Calculated properties

Σ3 (55-1)/(117)[1-10] asymmetric tilt grain boundary in fcc Cu, loaded normal to the GB at 0 K, lateral dimensions fixed, 53-site bicrystal, minimum width 2.5 Å, GB spacing 13 Å, 450 eV cutoff, strain relative to the clean bicrystal length, tension positive by PBEsol (remark: not fully relaxed) → axial stress at an applied strain of 15% 10.1 GPa, axial stress at an applied strain of 18% 8.5 GPa